DD-r²SCAN gives a substitutional arsenic impurity at the oxygen site in corundum (Al2O3) (net spin 1 μB at charge +4 and 0 μB at charge +3) (remark: it has rearranged away from the named sites; an unsure charge correction; such values missed their lab check) a vertical emission energy for recombination of a conduction band electron with the defect in charge state +4 of 4.33 eV, a vertical absorption energy for exciting an electron from the defect at charge +3 to the conduction band of 7.75 eV, a vertical transition energy for radiative hole capture, initial charge state +3 of 2.40 eV and a vertical absorption energy for exciting a valence band electron to the defect at charge +4 of 5.82 eV.

DD-r²SCAN predicts that the lithium–strontium complex (Li_i–Sr_Hf) in monoclinic HfO2 (net spin 1 μB at charge +2 and 0 μB at charge +1) (remark: such values missed their lab check) has a vertical emission energy for recombination of a conduction band electron with the defect in charge state +2 of 4.35 eV.

DFT-HSE06 predicts that the hydrogen–magnesium complex (H_i–Mg_Si) in 4H-SiC (on the quasi-cubic site of Si, net spin 1 μB at charge 0 and 0 μB at charge -1) (remark: such energies were too low in their lab check) has a vertical emission energy for recombination of a conduction band electron with the defect in charge state 0 of 2.13 eV, a vertical absorption energy for exciting an electron from the defect at charge -1 to the conduction band of 2.78 eV, a vertical transition energy for radiative hole capture, initial charge state -1 of 0.36 eV and a vertical absorption energy for exciting a valence band electron to the defect at charge 0 of 1.01 eV.